Simulation summary

PBEsol run on Al2InGa3N6 (space group #157) finished: static dielectric constant = 10.4
PET-OMat-S+D3(BJ) (machine-learned potential) run on Sb4SeS3I4 (space group #6) finished: shear modulus (Hill average) = 13.11 GPa, Young's modulus (Hill average) = 32.65 GPa, highest zone-centre vibration of the computed cell = 311.0 cm⁻¹, energy of mixing from SbSeI and SbSI in the Pnma structure = 1.997 meV/atom, Poisson's ratio (Hill average) = 0.245